DFT results

[HSE06] ZnO, Cr_Zn defect, charge +1, spin 3/2, about Cs symmetry, nucleus: Zn with 4 O at 1.95 to 2.03 Å, 3.29 Å from the atom with the most spin, mean of 2 alike (remark: the isotropic part lacks core polarization): smallest-magnitude principal value of the ⁶⁷Zn hyperfine tensor = 2.24 MHz, ⁶⁷Zn HFC tensor eigenvalue of intermediate magnitude = 2.33 MHz, zinc-67 hyperfine interaction along the principal axis of strongest coupling = 2.87 MHz
[HSE06] β-Ga2O3 (space group C2/m), Li on Ga's site next to Zn on Ga's site, charge 0, spin 1/2, on the Ga site with 4 O at a mean 1.84 Å and the Ga site with 4 O at a mean 1.84 Å, about C1 symmetry, nucleus: Zn with 4 O at 1.87 to 2.13 Å, part of the defect, 3.2 Å from the atom with the most spin (remark: the isotropic part lacks core polarization): smallest-magnitude principal value of the ⁶⁷Zn hyperfine tensor = -7.76 MHz, ⁶⁷Zn HFC tensor eigenvalue of intermediate magnitude = -7.90 MHz, zinc-67 hyperfine interaction along the principal axis of strongest coupling = -9.29 MHz
[HSE06] rutile GeO2 (space group #136), Zn_Ge defect, charge 0, spin 1, about Cs symmetry, nucleus: Zn with 6 O at 1.94 to 2.09 Å, part of the defect, 2.09 Å from the atom with the most spin (remark: the isotropic part lacks core polarization): smallest-magnitude principal value of the ⁶⁷Zn hyperfine tensor = -11.0 MHz, ⁶⁷Zn HFC tensor eigenvalue of intermediate magnitude = -41.1 MHz, zinc-67 hyperfine interaction along the principal axis of strongest coupling = -45.5 MHz